formula  space group  case  functional  remark  result
Cd5S4Se  #160  under an applied pressure of 8 GPa  PET-OMat-S (machine-learned potential)  without LO-TO splitting  highest optical phonon frequency at Γ 330 cm⁻¹
Mg2Cd2S3Te  #160  -  PBEsol  -  computed bandgap 0.44 eV